Q: What does rev-vdW-DF2 give for the (100) α-tungsten diphosphide surface (slab thickness = 14.9 Å) (remark: doubtful: it includes the strain energy of another functional's geometry)?
A: The surface energy per unit area is 1.84 J m-2.

When Pd (fcc, Fm-3m) is measured, the mean surface energy is 2.1 J/m².
Task: estimate the PET-OMat-S (machine-learned potential) result for the (111) face of Pd (palladium) (slab thickness = 9.0 Å).
Answer: surface energy per unit area 1.27 J m-2

Experimentally, Ni (Fm-3m) has a mean surface energy of 2.28 J/m² (crystal-vapor).
Q: What does DFT-PBE give for the (111) face of Ni (nickel) (slab thickness = 9.9 Å) (remark: doubtful: it includes the strain energy of another functional's geometry)?
A: The surface energy per unit area is 1.89 J m-2.

Task: estimate the PBE+U result for the (001) face of ZrTiO4 (zirconium titanate) (P2/c, #13) (slab thickness = 7.6 Å).
Answer: surface energy per unit area 1.07 J m-2

Q: What does r²SCAN+rVV10+SOC give for the (0001) hexagonal sodium bismuthide surface (P6_3/mmc, #194) (slab thickness = 14.0 Å) (remark: doubtful: it includes the strain energy of another functional's geometry)?
A: The surface energy per unit area is 0.43 J m-2.

Q: What does DFT-PBEsol give for the (111) L12 Pd3Fe surface (Pm-3m, #221) (slab thickness = 4.4 Å)?
A: The surface energy per unit area is 1.75 J m-2.

Task: estimate the PET-OMat-S (machine-learned potential) result for the (110) Co1 Mo1 Ta2 surface (Fm-3m, #225) (slab thickness = 6.6 Å).
Answer: surface energy per unit area 2.36 J m-2

Task: estimate the DFT-r2SCAN result for the (110) Hf1 N3 Zr2 surface (I4/mmm, #139) (slab thickness = 4.6 Å) (remark: doubtful: it includes the strain energy of another functional's geometry).
Answer: surface energy per unit area 1.63 J m-2

Q: What does DFT-PBE give for the (100) Cu2 I1 N2 Sc1 surface (I-4m2, #119) (slab thickness = 6.1 Å)?
A: The surface energy per unit area is 0.57 J m-2.

Q: What does DFT-PBE give for the (010) surface of NiAgCu4 (Cm) (3.7 Å film)?
A: The surface energy per unit area is 1.37 J m-2.

Q: What does PET-MAD-S 1.6 (machine-learned potential) give for the (100) Ca1 Sn1 surface (Cmcm, #63) (slab thickness = 4.8 Å)?
A: The surface energy per unit area is 0.92 J m-2.

Q: What does DFT-PBEsol give for the (001) face of CrSi (chromium monosilicide) (P2_13, #198) (slab thickness = 11.4 Å) (remark: doubtful)?
A: The surface energy per unit area is 2.53 J m-2.